Calculations on the Mo(110)/NaCl(001) interface with r²SCAN+rVV10 with HSE06 band edges yield an electron barrier of 2.24 eV. Calculations on the Re(101̄0)/PtAs₂(100) interface with r²SCAN+rVV10 (remark: this method failed a lab check: work of separation) yield a work of separation of 3.22 J/m².